Calculated properties

Fm-3m NaCl(100) on R-3m RbTmS2(10-11) by r2SCAN+rVV10 with HSE06 band edges (remark: 4f levels left out) -> valence offset (film less substrate) -2.18 eV, conduction offset (film less substrate) 1.33 eV
film of CaMoO₄(001) [I4₁/a] on Y₂MoO₆(010) [C2/c] by r2SCAN+rVV10 with HSE06 band edges -> valence offset (film less substrate) -0.850 eV, conduction offset (film less substrate) 0.638 eV
film of YNbO₄(010) [C2/c] on LuNbO₄(010) [C2/c] by r2SCAN+rVV10 with HSE06 band edges -> valence offset (film less substrate) 0.0608 eV, conduction offset (film less substrate) 0.0413 eV
film of CaF₂(111) [Fm3̄m] on Cu₂MgSiSe₄(010) [Pmn2₁] by r2SCAN+rVV10 with HSE06 band edges -> valence offset (film less substrate) -4.54 eV, conduction offset (film less substrate) 2.84 eV